Simulation summary

Calculations on the formation of RhH(CH$_2$CHCH$_2$)(CH$_3$O)(CO)$_2$ from Rh(CH$_2$CHCH$_2$)(CO)$_2$ and CH$_3$OH by gas-phase oxidative addition with transition-state theory with Eckart tunneling on PBE0-D3(BJ)//ωB97X-D3(BJ) (remark: the same calculation in ωB97M-V missed its lab check on rates; may be far slower at low pressure) yield a log10 of the bimolecular rate constant in cm³/(molecule·s) at 100 °C (high-pressure limit) of -38.2, a log10 of the bimolecular rate constant in cm³/(molecule·s) at 200 °C (high-pressure limit) of -33.2, a log10 of the bimolecular rate constant in cm³/(molecule·s) at 300 °C (high-pressure limit) of -30.0 and a log10 of the bimolecular rate constant in cm³/(molecule·s) at 400 °C (high-pressure limit) of -27.6. With PBEsol, we obtain for diffusion of the pair of substitutional Co and a vacancy on Cu sites along the (112)[1-10] symmetric tilt grain boundary in θ-CuAl2 (remark: not checked against measurements) a defect segregation energy, E$_{seg}$, from the CuAl$_2$ bulk to the boundary (negative for attraction) of -1.19 eV. With DD-r²SCAN, we obtain for the La$_\text{Zr}$–N$_\text{O}$ pair in baddeleyite (ZrO$_2$) (in its lowest form at each charge) (remark: not checked against measurements) a V$_{rel}$ (q = 0) of 13.4 Å3, a formation energy sensitivity to equibiaxial tensile strain in the (001) plane for the defect with charge 0, ∂E$_{form}$/∂ε of -239 meV/% and a slope of defect formation energy vs. axial tensile strain, uniaxial stress in the [100] direction, q = 0 of -28 meV/%. Calculations on one Cd atom on free-standing monolayer 1H-MoSe2 with a vacancy of one Mo and three of its Se neighbours (cut from the upper face) with HSE06+rVV10 on r²SCAN+rVV10 geometries (remark: not checked against measurements; leaving the opening costs more; this method shows no barrier at that structure) yield an activation energy for passing through the sheet from below, starting from the landing site of -0.03 eV. With HSE06, we obtain for Sc- and W-codoped o-ZrO$_2$ (Pca2₁), Sc at 6.25% and W at 3.12% of the cation sublattice (stress-free, one quasi-random Zr29Sc2WO64 cell) (remark: not checked against measurements) an average ion-clamped dielectric constant ε$_∞$ of 4.71. Calculations on interstitial B in Nb4N3 [I4/mmm] (most stable site, B next to 6 Nb, B taken from B2H6 with release of H2) with PBEsol on rescaled r²SCAN geometries (remark: not checked against measurements) yield an E$_{sol}$ (no ZPE) of -0.91 eV and an impurity solution energy after r2SCAN zero-point correction of -1.22 eV. Calculations on the reaction Mo(Cp)* → Mo(cyclo[CCHCHCHCH])* + H* on Mo/Si-terminated tetragonal MoSi2(110) with rev-vdW-DF2 (remark: this method puts whole depositions too far uphill) yield an energy change of the surface reaction, each species adsorbed on its own of 0.33 eV. With r2SCAN, we obtain for an In atom (bonded to 6 O; 3.83 Å from the defect) at interstitial H (charge -1; as a hydroxyl; nearest metals Ga at 2.3 Å, Ga at 2.3 Å, Ga at 2.7 Å, In at 2.8 Å and In at 2.9 Å) in amorphous mixed oxide of indium, gallium and zinc in the atomic proportions 2:3:1 (remark: not checked against measurements; a learned potential made the glass; metals trap two of the electrons, and in HSE06 such forms are almost never as stable as charge +1; without the cell's charged background, about 0.2 eV higher per unit of positive charge; with the core hole its sign may differ) a ΔE$_B$(In 1s, initial state) with respect to the pristine-film In average of 0.44 eV and an In 1s binding energy shift in the initial-state approximation, relative to the same atom without the defect of -0.05 eV. Calculations on the loss of one H atom from adsorbed CHNH to the Si/Ti-terminated Ti$_5$Si$_3$(0001) surface, leaving CNH* and H* with rev-vdW-DF2 (remark: not checked against measurements; the program warned about an electronic state; an adsorbed atom has sunk below the surface) yield an energy change of the surface reaction, each species adsorbed on its own of -0.89 eV. With HSE06 on r²SCAN geometries, we obtain for an O atom (bonded to 2 In and 2 Zn; 3.63 Å from the defect) at interstitial H (charge +1; as a hydroxyl; nearest metals Zn at 2.4 Å, In at 2.6 Å, In at 2.8 Å, In at 2.9 Å and In at 3.0 Å) in indium zinc oxide (amorphous, 2 In per 1 Zn) (remark: such values missed their lab check; a learned potential made the glass; the structure isn't a minimum in HSE06) a nuclear quadrupole coupling constant C_Q of ¹⁷O of 1.87 MHz. With LDA, we obtain for ZrO$_2$ in the monoclinic P21/c phase with cation-site fractions of 3.12% La and 3.12% Sc and a compensating O-site vacancy fraction of 1.56% (stress-free, one quasi-random Zr30LaScO63 cell) (remark: not checked against measurements) a shortest lattice parameter of the pseudocubic cell of 5.096 Å, a length of the middle pseudocubic axis of 5.191 Å and a long-axis lattice parameter of the pseudocubic cell of 5.249 Å. With PBEsol on HSE06 geometries, we obtain for the Be$_\text{B}$–V$_\text{N}$ pair in hexagonal BN (at the measured lattice, charge -1, spin 1/2, about C2v symmetry, nucleus: B with 2 N at 1.47 to 1.52 Å, with the most spin, mean of 2 alike) a ¹¹B Fermi contact term A$_{iso}$ of 10.5 MHz, a b(¹¹B) (A∥ = a + 2b) of 16.0 MHz, a boron-11 quadrupole coupling constant (QCC) of 1.75 MHz and a Voronoi spin population of the atom of 0.269 electrons. With r2SCAN, we obtain for a Zn atom (bonded to 4 O; 3.66 Å from the defect) at an O vacancy (charge +2; the missing O was bonded to 2 Ga and 2 Zn; nearest metals Ga at 1.8 Å, Ga at 2.0 Å, Zn at 2.1 Å, Zn at 2.6 Å and Zn at 3.4 Å) in amorphous Ga-Zn oxide (Ga:Zn = 1:1) (remark: such values missed their lab check; a learned potential made the glass) a nuclear quadrupole coupling constant C_Q of ⁶⁷Zn of 40.2 MHz and an EFG asymmetry parameter η of 0.28. With binary-encounter-Bethe (BEB) theory on G0W0 levels//ωB97X-D3(BJ), we obtain for gaseous Sn(NMe2)2 (name: bis(dimethylamido)tin) (remark: not checked against measurements) a Maxwellian-averaged ionization rate coefficient at an electron temperature of 2 eV of 1.2e-15 m³/s, a Maxwellian-averaged ionization rate coefficient at an electron temperature of 3 eV of 7.1e-15 m³/s, a Maxwellian-averaged ionization rate coefficient at an electron temperature of 5 eV of 3.8e-14 m³/s and a Maxwellian-averaged ionization rate coefficient at an electron temperature of 10 eV of 1.7e-13 m³/s. Calculations on Al(C2H5)F2 adsorbed on Al-terminated Ni2Al3(10-11) with detailed balance with unit sticking on RPBE//rev-vdW-DF2 (remark: the same calculation in rev-vdW-DF2 missed its lab check on binding energies) yield a log10 k$_{des}$ (s⁻¹) at 200 °C of -0.1, a log10 k$_{des}$ (s⁻¹) at 300 °C of 3.0 and a log10 k$_{des}$ (s⁻¹) at 400 °C of 5.1. With rev-vdW-DF2//r²SCAN+rVV10, we obtain for the reaction H2O(g) → O(surface) + H2(g) on O-covered Rh(111) at a coverage of 4.0 O atoms/nm², starting from the clean surface (0.75 nm² cell) (remark: r2SCAN+rVV10 missed its lab check; r2SCAN+rVV10's magnetism here may be an artefact) an avg. reaction energy, zero to current coverage of 0.24 eV. With B3LYP-D4/C-PCM, we obtain for the second intermediate in the aqueous cleavage of the Si-H bond of Si-H at a corner of a ten-atom cage cut from silicon and capped with H, as on a (111) face (a cluster model of silicon) by OH⁻ with N(CH3)4⁺ (3 further explicit waters, etchant at 1 mol/L, its parts already together, associative path; at this point: with the bond broken and a new group on the center) a Si–H_LG distance (LG: leaving group) of 3.389 Å, a silicon–oxygen distance in the new bond of 1.662 Å and an angle of the new bond relative to the bond to the leaving group of 38 deg. Calculations on S$_\text{i}$ in Ru$_2$Al$_3$ [No. 139] (most stable site, S next to 2 Al and 4 Ru) with r2SCAN (remark: rough, from a coarse k-mesh) yield a relaxation volume of 20.7 Å3. Calculations on the reaction CH3CH2OH* → CH3CHOH* + H* on Ru(0001) precovered with 1.9 chd per nm² (1.59 nm² cell, chd: 1,3-cyclohexadiene) with r²SCAN+rVV10//rev-vdW-DF2 (remark: the same calculation in rev-vdW-DF2 missed its lab check on clean surfaces' barriers; any barrier to entering the layer is left out) yield an apparent activation energy relative to the gas-phase reactant of 0.05 eV. With r²SCAN on r²SCAN+rVV10 geometries, we obtain for a Ti atom (bonded to 4 N) of intact adsorbed Ti(NMe2)4 on clean W(110) (coverage 0.88 per nm²) (remark: at best metastable, as a reacted form is lower) an initial-state Bader charge of Ti (no core hole) of 1.84 e, a Bader charge of Ti with the core hole (hole charge included) of 1.45 e and an increase in the adsorbate's Bader electron population with the core hole (an overestimate of the charge transfer) of 1.14. With r²SCAN+rVV10, we obtain for polar orthorhombic Hf$_{0.5}$Zr$_{0.5}$O$_2$ (space group 29) with cation-site Ba at 3.12% and compensating O vacancies on 1.56% of the O sublattice ((001) film at -1% biaxial strain, one quasi-random Zr16Hf15BaO63 cell, uniform polarization reversal with oxygen crossing the cation planes, through Pbcm) a V/N$_{cation}$ at the transition state of 32.96 Å3 and a calculated band-gap energy (at the transition state) of 4.10 eV. With harmonic transition-state theory on optB88-vdW//rev-vdW-DF2, we obtain for C$_2$H$_2$* → 2 CH* on Co/Si-terminated CoSi$_2$(110) (remark: the same calculation in rev-vdW-DF2 missed its lab check on barriers) a log10(k$_1$/s⁻¹), forward step, T = 200 °C of -4.3, a log10(k$_1$/s⁻¹), forward step, T = 300 °C of -1.2, a log10(k$_1$/s⁻¹), forward step, T = 400 °C of 1.0, a log10 of the backward rate constant in site⁻¹ s⁻¹ at 300 °C and unit coverages of 0.7 and a base-10 logarithm of the reactive sticking coefficient at 300 °C of 0.0. Calculations on the elementary step (CH$_3$)$_3$CNH$_2$* → CH$_3$C(CH$_2$)(CH$_3$)NH$_2$* + H* on Ir(111) precovered with 1.9 cyclopentadienyl groups per nm² (1.61 nm² cell) with r²SCAN+rVV10//rev-vdW-DF2 (remark: the same calculation in rev-vdW-DF2 missed its lab check on clean surfaces' barriers; the layer has a lower arrangement that the search missed) yield an activation barrier relative to the adsorbed reactant of 0.80 eV. With HSE06 on r²SCAN+rVV10 geometries, we obtain for monoclinic (P21/c) Hf0.5Zr0.5O2 with Sr on 3.12% of the cation sites and compensating vacancies on 1.56% of the O sites (clamped to the polar phase's (111) plane at +3% biaxial strain, in its own lowest orientation, one quasi-random Zr16Hf15SrO63 cell) (remark: not checked against measurements) a calculated band-gap energy (counting any defect levels) of 5.19 eV.